Calculated properties

When the gas-phase dissociative ionization e⁻ + La(NEtMe)2(OH) → La(NEtMe)2 + OH⁺ + 2 e⁻ is calculated with B2GP-PLYP-D3(BJ)//ωB97X-D3(BJ) (remark: not checked against measurements), the thermochemical threshold energy at 0 K is 18.16 eV. When the attack of OH⁻, accompanied by N(CH$_{3}$)$_{4}$⁺, that cleaves the Si–O bond of Si(OSiH$_{3}$)$_{3}$-OSiH$_{3}$ (a molecular model of SiO$_{2}$) in water (3 further explicit waters, etchant at 1 mol/L, its parts already together, associative path) is calculated with ωB97M-V/C-PCM//B3LYP-D4 (remark: this method missed its lab check), the Gibbs energy barrier at 25 °C (largest rise from the reactants or any minimum reached first) is 48.3 kJ/mol and the log10 of the Eyring rate per bond in s⁻¹ (25 °C, 1 mol/L of preassociated etchant) is 4.3. We ran LAK on r2SCAN geometries on a Zn atom (with a share of the trapped electrons; neighbours O at 1.97, 2.11 and 2.30 Å; nearest metal Ga at 2.44 Å; 2.33 Å from the defect) at interstitial H (charge -1; as a hydroxyl; nearest metals Zn at 2.2 Å, Zn at 2.3 Å, Ga at 2.4 Å, Ga at 2.5 Å and Zn at 2.6 Å) in amorphous gallium zinc oxide with an atomic Ga:Zn ratio of 1:1 (remark: such values missed their lab check; a learned potential made the glass; metals trap two of the electrons; includes a lasting rearrangement of the glass) and found that its quadrupole coupling C_Q of ⁶⁷Zn is -29.2 MHz and its field-gradient asymmetry η is 0.49. We ran RPBE//r2SCAN+rVV10 on the reaction S-H* + Si2Cl6 → S-Si(SiCl3)Cl2* + HCl (first ligand exchange; SiCl3 = trichlorosilyl) on Ge(100)-(2×1) with each dimer carrying SH on one atom and H on the other, SH always on the same side of the row (1.28 nm² cell) (remark: r2SCAN+rVV10 missed its lab check on barriers) and found that its activation barrier (from the adsorbed state) is 1.88 eV, its transition-state energy (relative to the separated reactants) is 2.15 eV, its reverse barrier (from the adsorbed products) is 0.54 eV and its overall barrier (largest rise from any state to a later one, desorption included) is 2.15 eV. We ran DFT (r2SCAN) on an O atom (bonded to 1 Ga and 2 Zn; 3.95 Å from the defect) at interstitial H (charge +1; as a hydroxyl; nearest metals Zn at 2.4 Å, Zn at 2.4 Å, Zn at 2.5 Å, Zn at 2.6 Å and Zn at 2.8 Å) in amorphous Ga-Zn oxide (Ga:Zn = 1:5) (remark: not checked against measurements; a learned potential made the glass; includes a lasting rearrangement of the glass; without the cell's charged background, about 0.2 eV higher per unit of positive charge; with the core hole its sign may differ) and found that its initial-state O 1s binding-energy shift (relative to its element's mean in the defect-free film) is -0.47 eV and its initial-state O 1s binding-energy shift (relative to the same atom without the defect) is -0.23 eV. We ran CCSD(T)//ωB97X-D3(BJ) on the gas-phase addition of HI to OsO$_{4}$ to form OsO$_{3}$(OH)I (remark: not checked against measurements; its basis overbinds saddles with such heavy atoms, so the barrier is probably too low) and found that its activation enthalpy at 298 K (from separated reactants, singlet path) is 82.6 kJ/mol. We ran ωB97M-V/SMD//B3LYP-D4 on the reaction of H$_{2}$O$_{2}$ with Y(OH)$_{2}$(H$_{2}$O)–OY(OH)$_{2}$(H$_{2}$O) (model compound for Y$_{2}$O$_{3}$) in water that cleaves the Y–O linkage but not the reagent's O–O bond (3 further explicit waters, etchant at 1 mol/L, a path on which the metal first binds the new group) (remark: this method missed its lab check; includes the metal's uptake of water; the metal may hold too few waters; forms with a further bridge, which can be much lower, were left out) and found that its Gibbs energy of the reactant complex relative to the separated reactants (25 °C) is -73.6 kJ/mol, its Gibbs energy of the first transition state relative to the separated reactants (Y-O forms, 25 °C) is -48.4 kJ/mol, its Gibbs energy of the intermediate relative to the separated reactants (with the bond whole and a new group other than water on the metal, 25 °C) is -100.0 kJ/mol, its Gibbs energy of the second transition state relative to the separated reactants (Y-O breaks, 25 °C) is -52.2 kJ/mol and its Gibbs energy of the product complex relative to the separated reactants (25 °C) is -68.7 kJ/mol. We ran ωB97M-V/SMD//B3LYP-D4 on the aqueous cleavage of the Sn-O bond of Sn(CH3)2(OH)-OSn(OH)2CH3 (a cluster model of a tin-oxo resist) by acid hydrolysis with H3O⁺ (3 further explicit waters, etchant at 1 mol/L, hydrolysis) (remark: this method missed its lab check; rough, as its top isn't a saddle; the metal has fewer neighbors than in many solids, so may react far more easily than its film; the metal may hold too few waters; ωB97M-V's barriers on metals are below measured ones; forms with a further bridge, which can be much lower, were left out) and found that its gas-phase electronic part of the Gibbs energy barrier at 25 °C is 69.8 kJ/mol, its continuum solvation part of the Gibbs energy barrier at 25 °C is -31.3 kJ/mol, its zero-point part of the Gibbs energy barrier at 25 °C is -4.9 kJ/mol, its thermal enthalpy part of the Gibbs energy barrier at 25 °C is 0.7 kJ/mol and its entropic (-TΔS) part of the Gibbs energy barrier at 25 °C is -2.7 kJ/mol. When the aqueous cleavage of the Si-Sb bond of SiF3-SbH2 (a cluster model of antimony-doped silicon) by HF (3 further explicit waters, etchant at 1 mol/L, associative path) is calculated with ωB97M-V/SMD//B3LYP-D4 (remark: this method missed its lab check), the Gibbs energy of the reactant complex relative to the separated reactants (25 °C) is 32.2 kJ/mol, the Gibbs energy of the first transition state relative to the separated reactants (Si-F forms and H transfer, 25 °C) is 35.4 kJ/mol, the Gibbs energy of the first intermediate relative to the separated reactants (adduct, 25 °C) is 10.3 kJ/mol, the Gibbs energy of the second transition state relative to the separated reactants (Si-O forms, 25 °C) is 48.9 kJ/mol, the Gibbs energy of the second intermediate relative to the separated reactants (adduct, 25 °C) is 39.2 kJ/mol and the Gibbs energy of the third transition state relative to the separated reactants (Si-Sb breaks and 2 H transfers, 25 °C) is 63.4 kJ/mol. We ran PBEsol ΔSCF on r2SCAN geometries on the vacancy–fluorine complex ($\mathrm{V_{Si}}$–$\mathrm{F_{i}}$) in 4H-SiC (4H polytype, charge -3, on the Si site with 4 C at 1.88 to 1.89 Å, atom: F with 1 C at 1.42 Å, part of the defect) (remark: such values missed their lab check, which had only other elements) and found that its core-level F 1s binding-energy shift (relative to F on C's site at charge +1) is -3.85 eV. We ran DFT (PBEsol) on the band of the antisymmetric Si-O stretch of O bonded to two Si (one mode per cell) at the reacting site after the step O-H* + SiMe3(NMe2) → O-SiMe3* + HNMe2 on α-quartz SiO$_{2}$(0001) surface with 9.7 geminal silanols/nm² (1.4 nm² cell) (remark: such values missed their lab check in r2SCAN+rVV10; the product may have lower forms) and found that its harmonic wavenumber is 979 cm-1. We ran r2SCAN+rVV10 on a surface O atom (bonded to 2 Hf; accepting an H bond from N; 0.1 Å below the adsorbate-free surface's top heavy atom) beside reacted Zr(NMe2)4 (turned into C8H26N4Zr (with H2 from the slab, on O)) on hydroxylated monoclinic HfO$_{2}$(001) surface (7.6 bridging OH/nm²) (coverage 0.95 per nm²) (remark: other products may be lower) and found that its shortest bond length O-Hf is 2.00 Å, its longest bond length O-Hf is 2.04 Å and its hydrogen-bond length from H to its acceptor (accepted from N) is 1.75 Å. We ran hybrid DFT (HSE06) on gold in an interstitial position ($\mathrm{Au_{i}}$) in CaF$_{2}$ in Fm$\bar{3}$m, no. 225 (with the pure elements as reservoirs) (remark: a lower state may be missing; not checked against measurements) and found that its formation energy with Fermi level in mid gap is 5.49 eV, its most stable charge with Fermi level in mid gap is 1 e and its formation energy with Fermi level at valence band top (charge +1) is 0.77 eV. We ran PBEsol on rescaled r2SCAN geometries on interstitial He in CoSi in P213 (another low site, He next to 1 Co and 3 Si, 1.51 Å from the nearest ideal Co site) (remark: not checked against measurements) and found that its relative energy (above r2SCAN's most stable site, which has He next to 2 Co and 1 Si; without zero-point energy) is 0.11 eV. When tantalum in an interstitial position ($\mathrm{Ta_{i}}$) in ordered Mg$_{0.75}$Cd$_{0.25}$Te in P$\bar{4}$3m, no. 215 (an ordered alloy) is calculated with hybrid DFT (HSE06) (remark: a lower state may be missing; this method missed its lab check on levels), the emission width at 300 K (hole capture at charge +1) is 0.35 eV. We ran r2SCAN ΔSCF on r2SCAN+rVV10 geometries on a surface Si atom (bonded to H and 3 Si; 2.0 Å below the adsorbate-free surface's top heavy atom) beside reacted Cl2 (split into 2 × Cl (on Si)) on H/Si(110) (1 ML, one H on each top Si) (coverage 0.80 per nm²) (remark: other products may be lower) and found that its core-level Si 2p3/2 binding energy (from the vacuum level of the adsorbate-free surface, calibrated to one measured line) is 104.06 eV, its core-level Si 2p3/2 binding-energy shift (relative to the substrate's own line) is 0.17 eV, its initial-state part of the Si 2p3/2 shift (relative to the substrate's own line) is -0.01 eV and its final-state (screening) part of the Si 2p3/2 shift (relative to the substrate's own line) is 0.18 eV. When an adlayer of hfac on Al/Cu-terminated η2-CuAl(001) (axes b < c < a) (1.48 nm² cell, hfac: hexafluoroacetylacetonate) is calculated with optB88-vdW//rev-vdW-DF2 (remark: not checked against measurements; at best metastable in rev-vdW-DF2; a forced packing, past saturation), the mean formation energy per adsorbate (3.4 per nm², against H2O(g), CH4(g), HF(g) and H2(g)) is 7.31 eV. We ran binary-encounter-Bethe (BEB) theory on Hartree-Fock orbitals with an ωB97M-V threshold on gaseous Pd(NH2)(hfac) (name: amido(hexafluoroacetylacetonato)palladium) (remark: not checked against measurements) and found that its total electron-impact ionization cross section at 70 eV is 20.6 Å², its total electron-impact ionization cross section at 100 eV is 21.8 Å², its total electron-impact ionization cross section at 200 eV is 19.6 Å², its total electron-impact ionization cross section at 500 eV is 12.8 Å² and its total electron-impact ionization cross section at 1000 eV is 8.08 Å². We ran HSE06-D3(BJ)//r2SCAN+rVV10 on the etch step COF2(g) → COF (on 1 O and 1 Ti) + F (on 1 Ti) (COF2 breaking its C-F bond) on adsorbate-free anatase TiO$_{2}$(001) (1.28 nm² cell) (remark: not checked against measurements; the adsorbed state is a chemically bound adduct; the path starts from an adduct; the surface is metastable, as it has a lower form) and found that its adsorption energy before reaction (negative if bound) is -2.63 eV. When a Ga vacancy near the interface of pseudomorphic Al0.5Ga0.5N on GaN(0001) (1.6 Å into the Al0.5Ga0.5N from interface 1, the Ga face, (0001), of GaN against Al0.5Ga0.5N, at a site bonded to 4 N) is calculated with TASK (remark: one site in one model; shallow levels aren't counted), the stable charge with the Fermi level at the VBM of GaN is 0.00 e and the stable charge with the Fermi level at the CBM of GaN is -3 e. We ran r2SCAN on r2SCAN+rVV10 geometries on a surface Ta atom (bonded to 2 H and 10 Ta, and to Si of the adsorbate; 0.2 Å above the adsorbate-free surface's top heavy atom) beside the adsorbed product of the step SiH4 → SiH3* + H* on clean Ta(110) (coverage 0.81 per nm²) (remark: the product may have lower forms) and found that its Bader charge of Ta (ground state) is 0.48 e and its Bader charge of Ta (with the core hole, counting its charge) is -0.28 e. When the aqueous cleavage of the Si-O bond of Si(OH)2F-OH by HF2⁻ with NH4⁺ (3 further explicit waters, etchant at 1 mol/L, its parts already together, associative path) is calculated with r2SCAN-D4/SMD//B3LYP-D4 (remark: this method missed its lab check; the change with temperature is unreliable), the log10 of the Eyring rate per bond in s⁻¹ (80 °C, 1 mol/L of preassociated etchant) is 7.7. When a ferroelectric Pca2_1 Hf$_{0.5}$Zr$_{0.5}$O$_{2}$(001) film sandwiched between Ti(0001) electrodes under short-circuit conditions (8 cation planes thick, ordered alloy, hcp Ti strained to fit the film, abrupt single-domain model, polarization counted from cubic fluorite) is calculated with PBEsol on r2SCAN+rVV10 geometries (remark: the same calculation in r2SCAN+rVV10 missed its lab check; includes any change in the interface's bonding), the change in the electron barrier on polarization switching (pointing away from the electrode minus toward it) is 0.47 eV. We ran DFT (r2SCAN) on zirconium grain-boundary diffusion along the CSL Σ5 (310)[001] symmetric tilt boundary in face-centred cubic rhodium (remark: this method missed its lab check) and found that its energy of the substitutional Zr above the most stable state of Zr there is 0.00 eV and its energy of the Zr interstitial or interstitialcy above the most stable state of Zr there is 0.87 eV. We ran DFT (r2SCAN) on substitutional C on an O site with added H near the amorphous HfO$_{2}$/amorphous InGaZnO$_{4}$ interface (1.0 Å into the amorphous InGaZnO4 from interface 2) (remark: one site in one model; includes a wider rearrangement of the stack; not checked against measurements) and found that its binding energy (positive if bound) relative to a free H atom (charge +3 before and after) is 3.42 eV, its binding energy (positive if bound) relative to a free H atom (charge +2 before and after) is 2.74 eV and its binding energy (positive if bound) relative to a free H atom (charge +1 before and after) is 3.53 eV. When a parallel bilayer of MgCl2 on ZrS2 sliding from AbC AbC to AbC BcA stacking (sites lettered from the bottom, anions in capitals, strained to a common lattice) is calculated with rev-vdW-DF2 (remark: not checked against measurements), the lattice constant is 3.650 Å, the change in the electrostatic potential step (vacuum above minus below) is -40.8 mV, the switchable 2D polarization (half the magnitude of the change in the vertical dipole per area) is 0.181 pC/m and the peak interlayer shear stress (out of AbC AbC stacking) is 298 MPa. When Si-Si bond cleavage by aqueous HF$_{2}$⁻ in the Si(OSiH$_{3}$)(SiH$_{3}$)$_{2}$-SiH$_{3}$ cluster model of silicon beneath its native oxide (3 further explicit waters, etchant at 1 mol/L, an alternative to the lowest path found, associative path) is calculated with ωB97M-V/SMD//B3LYP-D4 (remark: this method missed its lab check), the Gibbs energy barrier at 25 °C (largest rise from the reactants or any minimum reached first) is 75.4 kJ/mol. We ran a collision-limit estimate on CCSD(T)//PBE0-D3(BJ) on the gas-phase reaction AlCl2(Me-amd) → AlCl2 + Me-amd (Me-amd: N,N'-dimethylacetamidinato) (remark: not checked against measurements; the program warned about an electronic state) and found that its log10 of an upper bound on the high-pressure rate constant in s⁻¹ (200 °C) is -37.2, its log10 of an upper bound on the high-pressure rate constant in s⁻¹ (300 °C) is -27.1 and its log10 of an upper bound on the high-pressure rate constant in s⁻¹ (400 °C) is -20.1. We ran LAK on r2SCAN geometries on an O atom (bonded to 1 In, 1 Ga and 2 Zn; to 1 In and 2 Zn without the defect; 2.49 Å from the defect) at an O vacancy with one H 4.8 Å away (charge -1; as H on metal; the missing O was bonded to 1 In and 2 Zn; the metals nearest to the vacant site are In at 1.4 Å, Zn at 2.0 Å, Zn at 2.5 Å, Zn at 3.1 Å and Zn at 3.3 Å) in amorphous phase of In-Ga-Zn-O with 1:1:2 cation stoichiometry (remark: such values missed their lab check; a learned potential made the glass; metals trap two of the electrons, and in HSE06 such forms are almost never as stable as charge +1) and found that its quadrupole coupling C_Q of ¹⁷O is -1.52 MHz. When 2H-MoSe$_{2}$:Sb (P63/mmc, 6.25% Se-site substitution, [Sb] = 2.0×10²¹ cm⁻³) (bulk layered crystal, periodic array of neutral dopants, at the undoped r2SCAN+rVV10 lattice, no spin-orbit coupling) is calculated with LAK on r2SCAN+rVV10 geometries (remark: the same calculation in HSE06 missed its lab check), the calculated change in the band gap on doping (between the host-like band edges) is -0.115 eV. We ran r2SCAN ΔSCF on r2SCAN+rVV10 geometries on a C atom (in C2H5Zn; bonded to 2 H, C and Zn) of reacted ZnEt2 (split into C2H5Zn (on O) and C2H5 (on Zn)) on hydroxylated wurtzite ZnO(0001) surface with 5.6 OH per nm² in bridge sites (coverage 0.92 per nm²) (remark: its lab check passed, but had no case like this; the slab has an unscreened polarization field; the slab's own field lowers the top's lines by roughly 0.2 eV against the substrate's; other products may be lower) and found that its core-level C 1s binding energy (from the vacuum level of the adsorbate-free surface, calibrated to one measured line) is 286.91 eV. We ran DFT (r2SCAN) on the phosphorus–fluorine complex ($\mathrm{P_{N}}$–$\mathrm{F_{i}}$) in alpha-GaN (net spin 0 μB at charge +3 and 1 μB at charge +2, in a metastable form at charge +3) (remark: it has rearranged away from the named sites; one charge is never the lowest (negative U); one charge would lose its carrier to a band) and found that its mass-weighted displacement ΔQ between the charge states (+3/+2) is 2.36 amu^½ Å and its largest displacement of an atom between the charge states (+3/+2) is 0.14 Å.